Simulation summary

MACE-MPA-0+D3(BJ) (machine-learned potential) run on In3GaSe4 (space group P3m1), +1% biaxial strain in the (11-20) plane finished: cell volume per atom = 29.4 Å3/atom